Computed values

At the HSE06 on r2SCAN geometries level, an O atom (bonded to 1 In, 1 Ga and 2 Zn at 1.84 to 2.42 Å) in amorphous InGaZnO4 (pristine structure from quench run 8) (remark: such values missed their lab check; a learned potential made the glass) shows a ¹⁷O quadrupolar coupling constant C_Q of 3.98 MHz.